According to DFT-PBEsol, the band of the Hf-N stretch of N bonded to two C and Hf (mixed with the rock of CH3 bonded to C; skeletal bend at N bonded to two C and Hf; 2 modes per cell) at the reacting site after the step Si-H* + Hf(NEtMe)4 → Si-Hf(NEtMe)3* + HNEtMe on Si(111):H with one H on every atop site (simulation cell of 1.2 nm²) (remark: the product may have lower forms) has an intensity-weighted average harmonic wavenumber of 568 1/cm. At the DFT-PBEsol level, the band of the torsion of OH bonded to Si (one mode per cell) at the reacting site before the step O-H* + SiMe2(NMe2)2 → O-SiMe(NMe2)2* + CH4 on amorphous SiO2 with 4.1 OH per nm² (1.5 nm² cell) (remark: such values missed their lab check in r2SCAN+rVV10; one small patch, and a learned potential made the glass; less sure, as it couples to atoms that were held) shows a harmonic vibrational wavenumber ν̃ of 566 1/cm.